Crystal; Space group; System; Functional; Remark; Result
CaLaMgAg; P4mm; -; r2SCAN; -; "colour parameter L* 79; CIE a* 1; b* (CIELAB color) 3; chroma in the CIE L*a*b* colour space 3"
Pd3Ag; No. 65; -; r2SCAN; metallic, and in good metals electrons carry most of the heat; "Wiedemann–Franz electronic thermal conductivity at 300 K 90 W/mK; K/μ 3.11; longitudinal sound velocity 4.47 km s⁻¹; transverse elastic wave velocity v_t 2.12 km s⁻¹; mean acoustic wave velocity 2.38 km s⁻¹; T_D 285 K; minimum phonon thermal conductivity 0.78 W/mK"
Cs2AuBr7; No. 139; -; r2SCAN+rVV10; -; "electric field gradient V_zz at Cs 0.101 ×10²¹ V/m²; Cs quadrupolar asymmetry parameter η_Q 0.00; absolute value of the nuclear quadrupole coupling constant of cesium 0.0084 MHz; position of the highest-frequency peak in the cesium NQR spectrum 0.0018 MHz"
FeAl5; No. 140; -; r2SCAN; -; DOS at the Fermi level 0.32 per eV per atom
chalcopyrite BeSnP2; -; 119Sn nuclear gamma resonance (NGR) spectrum; r2SCAN; -; "isomeric shift of Sn referred to CaSnO3 or SnO2 1.63 mm/s; quadrupole splitting ΔE_Q of Sn -0.12 mm/s; electric field gradient V_zz at Sn 1.45 ×10²¹ V/m²; Sn quadrupolar asymmetry parameter η_Q 0.00"
Ca3H5Cl; No. 63; -; r2SCAN; -; "shortest Ca–H bond length 2.19 angstrom; minimum H–H interatomic distance 2.45 angstrom; shortest Ca–Cl bond length 2.91 angstrom"
CaLa2YCo; No. 123; -; r2SCAN; -; "average Bader volume of Ca 22.8 Å³; average Bader volume of La 35.8 Å³; average Bader volume of Y 37.7 Å³; average Bader volume of Co 31.7 Å³"
La3ScSe4; Cmmm; -; r2SCAN+rVV10; -; "elastic stiffness C11 122 GPa; elastic stiffness C12 23.7 GPa; elastic stiffness C13 89.3 GPa; elastic stiffness C22 190 GPa; elastic stiffness C23 20.3 GPa; elastic stiffness C33 121 GPa"
Sr3RhCu; P21/m; -; r2SCAN; metallic, and in good metals electrons carry most of the heat; "K/μ 1.90; longitudinal sound velocity 3.02 km s⁻¹; transverse elastic wave velocity v_t 1.68 km s⁻¹; mean acoustic wave velocity 1.87 km s⁻¹; T_D 175 K; minimum phonon thermal conductivity 0.35 W/mK"
Na3Li3ZnF8; No. 166; -; r2SCAN; -; m_e* 0.64 m_0
Ag2AlAsSe4; No. 82; -; r2SCAN+rVV10 shifted to the HSE06 gap; -; "calculated absorption onset relative to the band gap 0.32 eV; E_onset (direct absorption, α = 10/μm) 1.97 eV; direct contribution to the absorption coefficient at 589 nm 22 per μm; theoretical maximum power conversion efficiency of a 0.5 μm thick solar cell from direct absorption 21.5 %"
Cu5Si; P4/mmm; -; r2SCAN; -; "Cu-3d N(E_F) per eV per Cu atom 0.092; Si-3p N(E_F) per eV per Si atom 0.23"